Calculated properties

| crystal | space group | theory | reflectance (450 nm) [%] | reflectance (550 nm) [%] | reflectance (633 nm) [%] | reflectance (650 nm) [%] |
|---|---|---|---|---|---|---|
| Sc8N5 | R-3m | DFT-r2SCAN | 25 | 31 | 38 | 41 |
| CaY5As6 | C2/m | r2SCAN+rVV10 | 28 | 30 | 32 | 33 |
| Ba6O5F | #12 | DFT-r2SCAN | 7 | 3 | 1 | 1 |
| PtSn | #62 | DFT-r2SCAN | 57 | 61 | 58 | 57 |
| Sn6SbTe3S2 | #12 | r2SCAN+rVV10 | 68 | 70 | 68 | 67 |
| Sr2MgIr3Ga4 | #115 | DFT-r2SCAN | 57 | 57 | 59 | 59 |
| BaZnP | #12 | r2SCAN+rVV10 | 36 | 34 | 33 | 32 |
| MgZrAl2 | #123 | DFT-r2SCAN | 49 | 55 | 54 | 53 |
| SrCaAl | Cmcm | DFT-r2SCAN | 54 | 58 | 60 | 61 |
| Er2Mo3Si4 | #14 | DFT-r2SCAN | 47 | 48 | 49 | 49 |
| SrCa2LaPt | #123 | DFT-r2SCAN | 48 | 54 | 58 | 60 |
| TiNiZn | #189 | DFT-r2SCAN | 57 | 59 | 59 | 59 |
| Li2ZrP2 | #164 | DFT-r2SCAN | 26 | 47 | 45 | 45 |
| HfRhCuZn | I-4m2 | DFT-r2SCAN | 45 | 52 | 55 | 55 |
| La8Al2Ge | C2/m | DFT-r2SCAN | 61 | 63 | 63 | 63 |
| Y2AuS | #63 | DFT-r2SCAN | 32 | 51 | 58 | 57 |
| La3Cu2 | #127 | DFT-r2SCAN | 55 | 66 | 69 | 70 |
| RhPt2Ga8 | #12 | DFT-r2SCAN | 53 | 56 | 57 | 58 |
| FeCu5Ga2 | P4/mmm | DFT-r2SCAN | 57 | 63 | 67 | 68 |
| Cr4InGeC2 | #187 | DFT-r2SCAN | 50 | 50 | 51 | 51 |
| VFe4Sn | #216 | DFT-r2SCAN | 56 | 56 | 62 | 63 |
| ScHf2Te4 | C2/m | r2SCAN+rVV10 | 33 | 32 | 28 | 28 |
| BaPdIn5 | P4/mmm | DFT-r2SCAN | 66 | 70 | 74 | 74 |
| NiCo2Te6 | #162 | r2SCAN+rVV10 | 55 | 55 | 54 | 54 |
| ZrNb2N | #129 | DFT-r2SCAN | 52 | 58 | 63 | 64 |
| La6Al2CO | #225 | DFT-r2SCAN | 51 | 50 | 61 | 62 |
| LaMgRhGe2 | #119 | DFT-r2SCAN | 44 | 48 | 48 | 49 |
| CaPtAg | #74 | DFT-r2SCAN | 55 | 48 | 58 | 60 |
| TmPt2Si | #62 | DFT-r2SCAN | 48 | 49 | 50 | 50 |
| Y3Ir3Al | #63 | DFT-r2SCAN | 44 | 48 | 56 | 58 |
| Hf3Se4 | P63/m | DFT-r2SCAN | 27 | 23 | 31 | 33 |
| K2PtPaO6 | #225 | DFT-r2SCAN | 18 | 13 | 11 | 10 |